amorphous SiO₂ with a free OH density of 1.4 nm⁻², etch step (*O)SiF3 + H2O(g) → *OH + SiF3(OH)(g) (H2O breaking the last Si-O back bond; once the site has reacted with 2 HF), at the Si that starts bonded to F at 1.56, F at 1.57, F at 1.58 and O at 1.59 Å, whose 1.59 Å bond breaks, 1.45 nm² cell by r2SCAN+rVV10 (remark: this method missed its lab check on barriers; a higher saddle may lie on the way; one patch of a glass that a learned potential made; one site of one small amorphous model; the surface is metastable, as it has a lower form) → E_act (adsorbed reactants → TS) 1.04 eV, saddle-point energy relative to the separated-reactant asymptote 0.41 eV, Ea,rev (from adsorbed products) 0.89 eV